DFT results

Task: estimate the PBEsol result for the (001) Pd2Al surface (Pnma) (15.6 Å slab).
Answer: computed electronic band gap 0.00 eV